Simulation summary

Li2ZnBO2(BO3) (space group Cmc21), gap: HSE06, wavelength: 589, thickness: 500 | r2SCAN with independent particles and HSE06's gap | independent-particle electronic dielectric constant 2.72